compound, symmetry, functional, remark, result
rhombohedral neodymium yttrium telluride NdYTe2, No. 160, r²SCAN+rVV10, -, shear modulus 35 GPa; tensile modulus 88 GPa
WO3, P21/c, "r²SCAN+U (on a learned potential's structures, which DFT didn't relax again where its forces were small, with any size correction from that potential's own relaxations)", here with no correction for the supercell's size, Em(V_O) along the lowest-barrier path 0.64 eV